Simulation summary

| crystal | case | theory | remark | Al 2p3/2 chemical shift referenced to the substrate's own Al 2p3/2 line [eV] |
|---|---|---|---|---|
| clean α-Al2O3(0001) | surface Al atom (bonded to 5 O; 1.5 Å below the adsorbate-free surface's top heavy atom) beside reacted SiI4 (split into I3Si (on Al and O) and I (on Al)), at a coverage of 0.73/nm² | PBEsol ΔSCF on r2SCAN+rVV10 geometries | its lab check passed, but had no case like this; other products may be lower | 0.39 |